Calculated properties

## amorphous InGaZnO4 (cooled at 270 K/ps), O atom (bonded to 2 In and 1 Zn; 3.87 Å from the defect) at an O vacancy (charge 0; the missing O was bonded to 1 In, 1 Ga and 2 Zn; nearest metals Ga at 1.7 Å, In at 1.8 Å, Zn at 2.5 Å, Zn at 2.6 Å and Ga at 3.4 Å)
LAK on r2SCAN geometries results
remark: such values missed their lab check; a learned potential made the glass
quadrupole coupling C_Q of ¹⁷O: 5.32 MHz

## β-Si3N4(0001) with 6.0 NH2 and 6.0 NH per nm², band of the symmetric N-H stretch of weakly hydrogen-bonded NH2 bonded to Si (9 modes per cell), 1.5 nm² cell
r2SCAN+rVV10 results
remark: such values missed their lab check in r2SCAN+rVV10; rough for a hydrogen-bonded group
anharmonic wavenumber (Morse estimate): 3340 cm-1

## amorphous In-Zn oxide (In:Zn = 1:3), Zn atom (bonded to 4 O; 2.96 Å from the defect) at interstitial H (charge -1; as H on metal; nearest metals Zn at 1.6 Å, Zn at 1.9 Å, In at 2.9 Å, Zn at 3.0 Å and Zn at 3.0 Å)
r2SCAN results
remark: such values missed their lab check; a learned potential made the glass; usually not the lowest form at this charge
quadrupole coupling C_Q of ⁶⁷Zn: -22.4 MHz
field-gradient asymmetry η: 0.75

## a-Ta2O5 slab with 4.7 surface OH per nm², reaction O-H* + MoOF4 → O-MoF4(OH)*, 1.27 nm² cell, gas at 10 Pa
transition-state theory on HSE06-D3(BJ)//r2SCAN+rVV10 results
remark: r2SCAN+rVV10 missed its lab check on sticking probabilities; a lower path may exist; a proton moves first, over the path's highest saddle; includes a surface proton's move; one patch of a glass that a learned potential made; other bonds change too; the product can fall back, so it assumes a further step that takes 1 s; the slab has a lower form
log10 of the net rate per site in s⁻¹, ignoring competing reactions (150 °C): -2.9
log10 of the net rate per site in s⁻¹, ignoring competing reactions (250 °C): -2.2
log10 of the net rate per site in s⁻¹, ignoring competing reactions (350 °C): -2.1
log10 of the net rate per site in s⁻¹, ignoring competing reactions (450 °C): -3.4

## CuAu-I ordered InGaAs2 (P-4m2), As on Ga's site, an ordered alloy, in its lowest form at each charge
HSE06 results
remark: not checked against measurements
lowest principal value of the elastic dipole (positive if it expands the crystal) (charge 0): 3.7 eV
middle principal value of the elastic dipole (positive if it expands the crystal) (charge 0): 5.1 eV
highest principal value of the elastic dipole (positive if it expands the crystal) (charge 0): 5.1 eV

## amorphous phase of In-Ga-Zn-O with 5:1:6 cation stoichiometry, O atom (bonded to 2 In and 2 Zn at 1.94 to 2.16 Å), defect-free, quenched sample 2
LAK on r2SCAN geometries results
remark: such values missed their lab check; a learned potential made the glass
quadrupole coupling C_Q of ¹⁷O: -1.46 MHz

## transition state of the gas-phase reaction MoOF4 + Si(NH2)(OSiH3)3 → Mo(OSi(OSiH3)3)(NH2)F4, singlet path; second reactant: a molecular model of an amino group on oxide; surface modeled: silicon oxynitride
ωB97X-D3(BJ) results
magnitude of the imaginary frequency: 285 cm-1
total Hirshfeld charge on the first reactant's atoms: -0.01 e

## aqueous [SnF3(OH)3]²⁻, octahedral, singlet
ωB97M-V/SMD//B3LYP-D4 with no outer waters results
HOMO energy: -10.301 eV
LUMO energy (may be a diffuse state): 0.572 eV
continuum solvation energy: -883.0 kJ/mol
dipole moment (about the center of mass): 2.50 D